Simulation summary

When the etch step (*O)3SiF + CH3F(g) → (*O)2SiF2 + *OCH3 (CH3F breaking the Si-O back bond) on α-cristobalite SiO2(101) with 4.9 single silanols per nm² (1.63 nm² cell) is calculated with transition-state theory on r2SCAN+rVV10 (remark: this method missed its lab check on barriers), the log10 of the reaction rate per free site in s⁻¹ from the gas phase at 1 Torr and 25 °C is -36.8, the log10 of the reaction rate per free site in s⁻¹ from the gas phase at 1 Torr and 250 °C is -20.1, the log10 of the reaction rate per free site in s⁻¹ from the gas phase at 1 Torr and 600 °C is -11.0, the common logarithm of the rate coefficient in s⁻¹ for crossing the barrier from the adsorbed state at 25 °C is -33.7, the common logarithm of the rate coefficient in s⁻¹ for crossing the barrier from the adsorbed state at 250 °C is -14.3 and the common logarithm of the rate coefficient in s⁻¹ for crossing the barrier from the adsorbed state at 600 °C is -3.8. We ran transition-state theory on HSE06-D3(BJ)//r2SCAN+rVV10 on the reaction SiH2(g) + Cl* → SiH2Cl* (insertion in a surface bond) at a surface Si atom that is rebonded to a step on Cl-terminated Si(001)-(2×1) stepped surface whose SB step edges are rebonded (4.73 nm² cell) (remark: not checked against measurements; a higher saddle may lie on the way; a structure isn't fully relaxed) and found that its log10 of the reaction rate per free site in s⁻¹ from the gas at 1 Torr and 800 °C is 4.7 and its log10 of the reaction rate per free site in s⁻¹ from the gas at 1 Torr and 1000 °C is 4.4. We ran transition-state theory on ωB97M-V//r2SCAN+rVV10 with a CCSD(T) cluster correction on the reaction Si3H8(g) + H* → Si2H5* + SiH4(g) (exchange with a surface group; the molecule's Si atom gives one of its own H atoms to the leaving group, and takes the surface's) at a surface Ge atom next to Ge on Si(001)-2x1:H (2.36 nm² cell) (remark: not checked against measurements) and found that its log10 of the reaction rate per free site in s⁻¹ from the gas at 1 Torr and 400 °C is -9.8, its log10 of the reaction rate per free site in s⁻¹ from the gas at 1 Torr and 600 °C is -7.3, its log10 of the reaction rate per free site in s⁻¹ from the gas at 1 Torr and 800 °C is -5.7, its log10 of the reaction rate per free site in s⁻¹ from the gas at 1 Torr and 1000 °C is -4.5, its log10 of the rate coefficient in s⁻¹ for crossing the barrier out of the adsorbed state at 400 °C is -2.1 and its log10 of the rate coefficient in s⁻¹ for crossing the barrier out of the adsorbed state at 600 °C is 1.3.